trigonal Y3Sc2InN6 (P3m1) | DFT (LDA) | directionally averaged hole effective mass (harmonic mean) 0.422 m_0